According to rev-vdW-DF2, the reaction H2O* + I* → HI* + OH* on Mo(321) precovered with 6.3 I per nm² (1.11 nm² cell) (remark: not checked against measurements; an adsorbed state may be short-lived) has a reaction energy with each species adsorbed separately of 0.68 eV.

At the rev-vdW-DF2 level, the reaction Hf(CH3O)(MeCp)2(CH3)* → Hf(MeCp)2(CH3)* + CH3O* on Hf/N-terminated HfN(100) (remark: this method puts whole depositions too far uphill) shows a reaction energy with each species adsorbed separately of 0.23 eV.

At the r2SCAN+rVV10//rev-vdW-DF2 level, the H-transfer step from adsorbed CH2C(C)OH to the Ir(100) surface, CH2C(C)OH* → CHC(C)OH* + H* (remark: not checked against measurements) shows a reaction energy with each species adsorbed separately of -0.36 eV.

At the RPBE//rev-vdW-DF2 level, the F-transfer step from adsorbed POF3 to the Pt(111) surface, POF3* → PF2O* + F* (remark: not checked against measurements) shows a reaction energy with each species adsorbed separately of 0.58 eV.

At the optB88-vdW//rev-vdW-DF2 level, the surface reaction Al(C2H5)2Cl* → Al(C2H5)Cl* + C2H5* on θ-phase CuAl2(101) (Al/Cu termination) (remark: this method puts whole depositions too far uphill) shows a reaction energy with each species adsorbed separately of 0.07 eV.

According to RPBE//rev-vdW-DF2, the reaction Rh(cyclo[CCHCHCHCH])(cod)* → Rh(cod)* + cyclo[CCHCHCHCH]* on Rh(100) (cod: 1,5-cyclooctadiene) (remark: this method puts whole depositions too far uphill; an adsorbate's ring lies on the surface, and has nearly left its metal) has a reaction energy with each species adsorbed separately of 0.07 eV.

At the r2SCAN+rVV10//rev-vdW-DF2 level, ZrCpCl3* + AlCl2* → ZrCpCl2* + AlCl3* over the Al-terminated D0₂₃-ZrAl3(110) slab (remark: this method puts whole depositions too far uphill) shows a reaction energy with each species adsorbed separately of -0.54 eV.

At the r2SCAN+rVV10//rev-vdW-DF2 level, SiHCl3(ads) → SiHCl2(ads) + Cl(ads) on Si-terminated CoSi2(111) at an Cl precoverage of 9.0 nm⁻² (A = 1.12 nm²) (remark: not checked against measurements; the surface itself rearranges; the layer rearranges into a higher form than its reference, and a lower one may exist; may include a further rebuilding of the surface) shows a reaction energy with each species adsorbed separately of 1.68 eV.